At the r2SCAN meta-GGA level, the (C_O + Mg_Hf) complex in ordered Hf0.5Zr0.5O2 in No. 7 (polar orthorhombic phase, Hf and Zr in alternate (001) planes, charge +2, at a 3-fold site of O, C1 symmetry, atom: the defect's C, with 2 O, 1 Mg and 1 Hf as neighbours) shows a largest eigenvalue of the on-site force-constant matrix (all other atoms held fixed) of 51.8 eV/Å², a middle eigenvalue of the on-site force-constant matrix with all other atoms held fixed of 42.7 eV/Å² and an on-site IFC (softest axis, other atoms fixed) of 12.1 eV/Å².
According to HSE06 on r2SCAN geometries, an O atom (neighbours Zn at 1.95 Å (which has 4 O), Zn at 1.98 Å (4 O), Zn at 2.03 Å (4 O), Zn at 2.06 Å (4 O); H at 2.18 Å; 2.18 Å from the defect) at interstitial H (charge 0; as H on metal; nearest metals Zn at 1.7 Å, Zn at 1.7 Å, Zn at 2.6 Å, Zn at 2.8 Å and Zn at 2.9 Å) in amorphous oxide of In and Zn in the atomic ratio 1:5 (remark: a learned potential made the glass; this form is never the stable one in HSE06) has a s-like net spin within the atom's PAW radius of 0.006 electrons and a p spin population ρp inside the atom's PAW sphere of 0.118 electrons.
At the scalar-relativistic r2SCAN level, an isolated pair of neutral W and Pb atoms (lowest electronic state found) shows an excitation energy from the lowest to the next electron configuration found at 0.45 Å of 0.44 eV, an excitation energy from the lowest to the next electron configuration found at 0.9 Å of 0.88 eV, an excitation energy from the lowest to the next electron configuration found at 1 Å of 0.60 eV, an excitation energy from the lowest to the next electron configuration found at 1.1 Å of 0.34 eV, an excitation energy from the lowest to the next electron configuration found at 1.2 Å of 0.04 eV and an excitation energy from the lowest to the next electron configuration found at 1.3 Å of 0.84 eV.
According to r2SCAN with semicore states, an O atom (bonded to 2 In and 1 Ga at 1.88 to 2.19 Å) in amorphous oxide of In and Ga in the atomic ratio 1:1 (pristine, quenched model 2) (remark: such values missed their lab check; a learned potential made the glass) has a ¹⁷O quadrupolar coupling constant C_Q of 5.55 MHz.
According to optB88-vdW//rev-vdW-DF2, the reaction Ru(CH2CHCHCH2)(PhEt)* + O* → Ru(PhEt)* + CH2CHCHCH2O* on Ru(10-15) (PhEt: ethylbenzene) (remark: this method puts whole depositions too far uphill) has a surface reaction energy ΔE, each adsorbate in its own cell of -0.72 eV.
According to harmonic transition-state theory on rev-vdW-DF2, the reaction SiF* → F* + Si* on Si-terminated PtSi(011) (axes b < a < c) (remark: this method missed its lab check on barriers) has a log10 kf(200 °C) in s⁻¹ of 4.6, a log10 kf(300 °C) in s⁻¹ of 6.0, a log10 kf(400 °C) in s⁻¹ of 7.0 and a common logarithm of the rate constant of the back reaction in s⁻¹ per site, at 300 °C and unit coverages of 3.4.
According to r2SCAN+rVV10, the reaction CH3O3S* + H2O → MeSO3H + OH* at a full inhibitor layer of methanesulfonic acid (bound by MeSO3H + NH2* → CH3SO3* + NH3; 3.4 per nm²) on amorphous Si3N4 with surface densities of 4.3 NH2 and 4.3 NH per nm² (cell footprint 1.16 nm²) (remark: its edge-sharing tetrahedra may be unusually reactive; one patch of a glass that a learned potential made; the slab has a lower form) has a product-state length of the newly formed O–Si bond of 1.64 Å.
According to optB88-vdW//rev-vdW-DF2, the reaction CH2OH* → CHOH* + H* on Al-terminated Al3Ta(110) (remark: not checked against measurements) has a surface reaction energy ΔE, each adsorbate in its own cell of 1.08 eV.
According to r2SCAN-D4//ωB97X-D3(BJ), the gas-phase dissociative ionization e⁻ + SiH(NEt2) → Si(NEt2)⁺ + H + 2 e⁻ (remark: not checked against measurements) has a thermochemical threshold at 0 K of 9.26 eV.
According to unimolecular rate theory on ωB97M(2)//PBE0-D3(BJ), gaseous CH3C(CH2)NCCH2 (10 Pa diluted in 100 Pa N2) (remark: the same calculation in ωB97M-V missed its lab check on main-group rates; faster routes may be missing) has a log10 of an upper bound on the summed rates of all one-step unimolecular decomposition channels in s⁻¹ at 100 °C of -19.3, a log10 of an upper bound on the summed rates of all one-step unimolecular decomposition channels in s⁻¹ at 200 °C of -11.0, a log10 of an upper bound on the summed rates of all one-step unimolecular decomposition channels in s⁻¹ at 300 °C of -5.7, a log10 of an upper bound on the summed rates of all one-step unimolecular decomposition channels in s⁻¹ at 400 °C of -2.0 and a temperature where the upper bound to the summed rate of one-step unimolecular decomposition pathways equals 0.01 s⁻¹ of 400 °C.
According to DFT-LDA, SrTiO3 perovskite (fully relaxed, space group I4/mcm, pseudocubic a ≤ b ≤ c, single-domain response at constant strain, 0 K) (remark: the same calculation in r2SCAN+rVV10 missed its lab check; functionals disagree on whether it's polar; the soft mode is very sensitive to the pseudopotentials; omits the quantum motion that keeps real SrTiO3 non-polar) has a static relative permittivity εr (lowest principal value) of 500, a middle principal value of the diagonalised static permittivity tensor of 730 and a static dielectric constant εs (largest principal component) of 730.
At the DD-r2SCAN level, the point defect Sn_Zr in monoclinic zirconia in No. 14 (minimum-energy configuration at every charge state) (remark: not checked against measurements) shows a (0/2−) defect level above the top of the valence band of 5.01 eV, a pressure coefficient of ε(0/-2) − EV of 51 meV/GPa and a ∂(E_CBM − ε(0/-2))/∂P of -50 meV/GPa.
At the r2SCAN+rVV10 level, the reaction Mo(C6H6)2 → C12H11Mo* + H* (by C-H scission, with the H going to the surface's N) on clean TiN (100) facet (cell footprint 1.16 nm²) shows a product-state length of the newly formed H–N bond of 1.05 Å.
At the LAK on r2SCAN geometries level, a metal with a share of the trapped electrons at interstitial H (charge -1; with two electrons trapped on metals) in amorphous oxide of In and Zn in the atomic ratio 2:1 (remark: such values missed their lab check, which had only other elements; a learned potential made the glass; most sites may ionize in a larger cell; some sites aren't minima in HSE06; most sites include a lasting rearrangement of the glass; most sites are probably less stable than at charge +1) shows a ¹¹⁵In NMR quadrupolar coupling magnitude abs(C_Q), averaged over the 4 sites with 5 In–O bonds each of 137 MHz.
According to r2SCAN+rVV10, one H2 molecule in amorphous GeS2 network (guest stationary in the most stable position of one cell, its centre 3.26 Å from the nearest atom of the empty glass, nearest guest–host pair H–S at 3.18 Å) (remark: a learned potential made the glass) has a total Bader charge of the molecule of -0.01 e, a length of the intramolecular bond (r_intra) of 0.746 Å, a Δr_max of the host atoms of 0.03 Å and a host strain energy of 0.00 eV.
At the B2GP-PLYP-D3(BJ)//ωB97X-D3(BJ) level, the gas-phase dissociative ionization e⁻ + B(OEt) → B + OEt⁺ (rearranged) + 2 e⁻ (remark: not checked against measurements) shows a thermochemical threshold at 0 K of 12.50 eV.
At the r2SCAN meta-GGA level, Re3N in No. 187 (remark: not checked against measurements) shows a total Fermi surface area, summed over both spins of 36.0 Å⁻², an average Fermi velocity of 6.78 ×10⁵ m/s and a density of states at the Fermi level of 0.415 states/(eV atom).
At the harmonic transition-state theory on rev-vdW-DF2 level, Mo–Cl bond scission in MoCl* to give Mo* and Cl* on Si-terminated hexagonal MoSi2(10-11) (remark: this method missed its lab check on barriers) shows a log10 kf(200 °C) in s⁻¹ of -1.5, a log10 kf(300 °C) in s⁻¹ of 0.9, a log10 kf(400 °C) in s⁻¹ of 2.7 and a common logarithm of the rate constant of the back reaction in s⁻¹ per site, at 300 °C and unit coverages of 7.8.
At the r2SCAN ΔSCF on r2SCAN+rVV10 geometries level, a C atom (bonded to 3 H and Al, and to Ru of the surface; one of 2 alike) of intact adsorbed AlMe3 on clean (110)-oriented RuAl surface (adsorbed at a surface density of 1.00 × 10¹⁴ per cm²) (remark: its lab check passed, but had no case like this) shows a C 1s core-level binding energy (CLBE, Fermi-level reference, aligned to one measured peak) of 283.76 eV.
At the ωB97M-V/SMD//B3LYP-D4 level, the scission of the Si-N bond of Si(NH2)3-NHSi(NH2)3 (a Si3N4 model cluster) by HF2⁻ in aqueous solution (extra explicit waters: 3, etchant: 1 M, mechanism: associative) (remark: this method missed its lab check; the change with temperature is unreliable; probably overstates the barrier, as another protonated group would leave first; ωB97M-V's Si-N barriers are far below those from measured etch rates) shows an activation free energy at 80 °C (largest rise from the reactants or any earlier minimum) of 56.7 kJ/mol and a log10(k_Eyring/s⁻¹) per bond at 80 °C with 1 mol/L etchant of 4.5.
According to r2SCAN+rVV10, a rearranged form of bare β-Ga2O3(010), after adsorbing 14.6 H per nm² (1.37 nm² cell) (remark: a rebuilt layer, which a real surface needn't reach) has a mean net atomic charge (Bader) of added H with 1 O neighbors of 0.61 e and a mean H-O bond length for added H bonded to 1 O of 0.972 Å.
At the ωB97M-V//r2SCAN+rVV10 level, O3 adsorbed on Si-CH3-terminated a-SiO2 (4.1 Si-CH3 nm⁻²) (coverage 0.69 per nm², reacted: split into CH3O (with CH3 from the surface, unbound) and O2 (on C and Si), 1 O-O bond opened) (remark: not checked against measurements; one small patch, and a learned potential made the glass; other products may be lower) shows a reactive adsorption energy E_ads vs. gas-phase adsorbate (more negative = stronger binding) of -5.78 eV.
According to transition-state theory on rev-vdW-DF2//r2SCAN+rVV10, (cyclopentadienyl)tris(dimethylamido)hafnium adsorbed on clean molybdenum (110) surface (10 Pa gas pressure, 1.12 nm² cell) (remark: this method missed its lab check on desorption) has a base-10 logarithm of the equilibrium fractional coverage of the intact adsorbate at 250 °C, without reactions of 0.0.
According to PBEsol on r2SCAN geometries, interstitial H at the intrinsic stacking fault on (111) in ZnSe in F-43m (charge +1) (remark: not checked against measurements) has a minimum segregation energy over sites in the planar fault, for the side of the polar fault on which the defect has the lower energy, negative if bound to the fault of -0.048 eV.